crystal, symmetry, theory, remark, arithmetic mean of the Voigt and Reuss shear moduli [GPa], Young's modulus (Voigt–Reuss–Hill average) [GPa], stiffness matrix element C11 [GPa], stiffness matrix element C12 [GPa], stiffness matrix element C13 [GPa], stiffness matrix element C33 [GPa]
trigonal Al2Co, "P-3m1, trigonal", MEAM (force field), doubtful: it relaxed to a cell whose proportions differ from the given one's by over 8%, 58.67, 151.8, 227.6, 115.3, 87.85, 130.1